Q: What does ωB97M-V/SMD//B3LYP-D4 give for the fourth transition state in the aqueous cleavage of the Ge-O bond of GeCl3-OGeH3 (a cluster model of GeO2) by F⁻ (3 further explicit waters, etchant at 1 mol/L, associative path; at this point: Ge-O breaks)?
A: The Wiberg bond index of the Ge–O bond to the leaving group is 0.08, the IAO charge on the central Ge atom is 1.31 e and the IAO charge on the leaving O is -0.82 e.

Task: estimate the ωB97M-V/SMD//B3LYP-D4 result for intermediate 2 of the aqueous Ge(OH)₂F-OGe(OH)₃ + HCl reaction (Ge-O bond breaking, cluster model of GeO₂) (3 further explicit waters, etchant at 1 mol/L, its parts already together, associative path; at this point: adduct).
Answer: Wiberg bond index of the Ge–O bond to the leaving group 0.41, IAO charge on the central Ge atom 1.63 e, IAO charge on the leaving O -0.80 e and Wiberg bond index of the newly formed Ge–Cl bond 0.82

Task: estimate the ωB97M-V/SMD//B3LYP-D4 result for the intermediate in the aqueous cleavage of the Ge-O bond of GeH3-OH by HF with H3O⁺ (3 further explicit waters, etchant at 1 mol/L, its parts already together, associative path; at this point: adduct).
Answer: Wiberg bond index of the Ge–O bond to the leaving group 0.23, IAO charge on the central Ge atom 0.84 e, IAO charge on the leaving O -0.73 e and Wiberg bond index of the newly formed Ge–F bond 0.45